Computed values

Within HISS + one-dimensional multiphonon theory with HSE06 coupling, a P_{O} center in baddeleyite-type hafnium oxide (O site with 4 Hf ligands, mean bond length 2.20 Å, net spin moment 0 μB when the charge is +5 and 1 μB when it is +4, metastable geometry at charge +5) (remark: it has rearranged away from the named sites; one charge is never the lowest (negative U); an unsure charge correction; the carrier moves to other atoms on the way, and a lower barrier may exist; one vibration describes it poorly; other routes probably dominate; depends on where the coupling is taken; such values missed their lab check badly, and real capture can be far faster) is found to have a direct multiphonon capture cross-section at 300 K (electron capture at charge +5) of 9.6e-19 cm².